{"formula": "WPt2", "sg": "I4/mmm", "xc": "DFT-r2SCAN", "states at Fermi level with spin-orbit coupling [per eV per atom]": 0.58, "cohesive energy with spin-orbit coupling [eV/atom]": 6.24}
{"formula": "ordered Ti2Ta0.5Nb0.5", "sg": "P-1, No. 2", "xc": "DFT-r2SCAN", "states at Fermi level with spin-orbit coupling [per eV per atom]": 1.30, "cohesive energy with spin-orbit coupling [eV/atom]": 5.33}
{"formula": "ScPtCuSn", "sg": "F-43m", "xc": "DFT-r2SCAN", "states at Fermi level with spin-orbit coupling [per eV per atom]": 0.33}
{"formula": "α-Ti6Sn5", "xc": "DFT-r2SCAN", "states at Fermi level with spin-orbit coupling [per eV per atom]": 0.67}
{"formula": "MoPt6Al", "sg": "P4/mmm", "xc": "DFT-r2SCAN", "states at Fermi level with spin-orbit coupling [per eV per atom]": 0.54}
{"formula": "Ta7(P2O7)8", "sg": "P-1", "xc": "DFT-r2SCAN", "states at Fermi level with spin-orbit coupling [per eV per atom]": 0.10, "cohesive energy with spin-orbit coupling [eV/atom]": 5.85}
{"formula": "VSn4", "sg": "Im-3m, No. 229", "xc": "DFT-r2SCAN", "states at Fermi level with spin-orbit coupling [per eV per atom]": 0.38}
{"formula": "RhPt2Zn", "sg": "P4/mmm", "xc": "DFT-r2SCAN", "states at Fermi level with spin-orbit coupling [per eV per atom]": 0.60, "cohesive energy with spin-orbit coupling [eV/atom]": 4.54}
{"formula": "Y6Mg5Sn", "sg": "Cmmm, No. 65", "xc": "DFT-r2SCAN", "states at Fermi level with spin-orbit coupling [per eV per atom]": 0.88}
{"formula": "La7Pt4Au", "sg": "Cm, No. 8", "xc": "DFT-r2SCAN", "states at Fermi level with spin-orbit coupling [per eV per atom]": 0.81}
{"formula": "Li2AuGe", "sg": "F-43m", "xc": "DFT-r2SCAN", "states at Fermi level with spin-orbit coupling [per eV per atom]": 0.25}
{"formula": "ScPd2Bi", "sg": "Fm-3m, No. 225", "xc": "DFT-r2SCAN", "states at Fermi level with spin-orbit coupling [per eV per atom]": 0.31}